Ir2Ni29O32 (space group R-3m)
functional: r2SCAN+U
ΔHf: -1.16 eV per atom

indium sesquiselenide (In2Se3) (space group P21/c)
functional: r2SCAN+rVV10
ΔHf: -0.67 eV per atom
observed: In2Se3 (phase not stated): formation enthalpy = -82 kcal/mol (298 K)

BiRh (space group Cmcm)
functional: GGA-PBEsol
ΔHf: -0.09 eV per atom

IrTaMgNa (space group P4/nmm)
functional: r²SCAN
ΔHf: -0.34 eV per atom

silver aluminium oxide (AgAlO2) (space group Pna21)
functional: r²SCAN
ΔHf: -2.11 eV per atom

Pb5Rh2LiK (space group I4/mcm)
functional: r²SCAN
ΔHf: -0.20 eV per atom

chalcopyrite zinc germanium diphosphide
functional: r²SCAN
ΔHf: -0.29 eV per atom
observed: formation enthalpy = -0.251 eV/atom

LaRh6As4 (space group P-6m2)
functional: r²SCAN
ΔHf: -0.75 eV per atom

Co3CsGe4 (space group R-3m)
functional: r2SCAN+rVV10
ΔHf: -0.07 eV per atom

AgVMoO8Te (space group P-1)
functional: r²SCAN
ΔHf: -1.69 eV per atom

ScFe4Zn (space group P63mc)
functional: r²SCAN
ΔHf: -0.02 eV per atom

Ga12IrCa4 (space group Im-3m)
functional: r²SCAN
ΔHf: -0.43 eV per atom